DFT results

crystal, space group, functional, computed energy band gap [eV]
RaY₂Mn₂O₇, "I4/mmm, No. 139", HSE, 0.0
ScRhBi₂, "P4/nmm, No. 129", HSE, 0.0
La₃RuAl₃Ge₂, "P6̄2m, No. 189", r²SCAN, 0.0
Eu₂ZnCoO₂Se₂, "P3m1, No. 156", r²SCAN, 0.0
RaSrYNbO₆, "C2/c, No. 15", r²SCAN, 3.6
Y₂Au₄Zn₃Al, "P4̄m2, No. 115", r²SCAN, 0.0
Ba₃Fe₂IrO₉, "P3̄m1, No. 164", HSE, 1.8
La₂MgGaSe₅, "Cmc2₁, No. 36", HSE, 0.0
In₂CrF₄, "P2/m, No. 10", HSE, 0.0
NiMn(PO₄)₂, "R3, No. 146", r²SCAN+U, 1.2
NaAl₂O₂(PO₄), "C2/c, No. 15", r²SCAN, 5.3
Ca₄MnNb₃N₈, "R3̄m, No. 166", r²SCAN, 0.0
PdNbI₆, "C2/m, No. 12", HSE, 1.4
Y6Zn5, Immm, r²SCAN, 0.0
AlC₄N₂H₄Br₃, "C2/c, No. 15", HSE, 3.6
CuFeCl₄, "P4̄2c, No. 112", r²SCAN+U+rVV10, 1.0
CaLa₂F₈, "C2/m, No. 12", HSE, 9.7
C20H20AgF6N4Sb, I-4, r²SCAN+rVV10, 2.9
Na₂PbRhF₈, "P2/m, No. 10", HSE, 1.6
NaIn₃F₆, "Fm3̄m, No. 225", HSE, 4.1
NH4CsCl2, I41/amd, r²SCAN, 5.1
C₄H₉Br₂NO₂Pb₂, "P1̄, No. 2", HSE, 4.0
RbNa₂LiH₄, "Cmcm, No. 63", HSE, 4.7
Sr₄N₂Cl₅, "Immm, No. 71", HSE, 1.5
Ag₂ZnScF₇, "Imm2, No. 44", GW (G₀W₀@r²SCAN), 5.4
Pt3CrO8, P63mc, HSE, 0.8
BaCo₃(CO₃)₄, "R3, No. 146", HSE, 4.6
Rb2Ca2Si3O9, Pc, HSE, 5.8
cristobalite-He II (HeSiO₂), -, HSE, 8.8
NaAg₃TiS₄, "P4̄3m, No. 215", HSE, 2.5
Y4SiTe3, P2/c, r²SCAN+rVV10, 0.0
La₃CoSn₃, "C2/m, No. 12", HSE, 0.0